Calculated properties

crystal, space group, method, result
MgMnTe2, "Pnnm, #58", r2SCAN+rVV10, largest atomic moment 4.43 μB; magnetisation 0.00 T; lead of parallel spins over the best other order -54 meV per magnetic atom
Ba2TmBiO6, "C2/m, #12", DFT (PBE), density 7.79 g/cm³; energy above competing phases -81 meV/atom